We ran r2SCAN+rVV10 on orthorhombic PdPt₄Cr in Pmmm and found that its net magnetic moment is 0.34 μB/atom.
We ran GGA-PBEsol on tetragonal ZnPdLa₂As₂O₂ in P-4m2 (uniaxial strain ε = +1.6% along [100]) and found that its calculated band gap is 0.00 eV.